Calculated properties

r2SCAN+rVV10 predicts that an F atom (bonded to 3 Ta of the surface; one of 2 alike) of reacted XeF2 (split into Xe (with no bond to the surface) and 2 × F (on Ta)) on uncovered (110) face of tantalum (adsorbate coverage of 0.81 per nm²) (remark: other products may be lower) has a min. F-Ta bond length (to surface) of 2.19 Å, a largest F(adsorbate)–Ta(surface) bond distance of 2.31 Å and a Δz above the uppermost heavy atom of the adsorbate-free surface of 1.4 Å.